DFT results

r2SCAN+rVV10 gives Ca3Ag3AsP2 (space group P-62m) a formation energy referenced to the P6̄2m phases of CaAgP and CaAgAs of -0.695 meV per atom.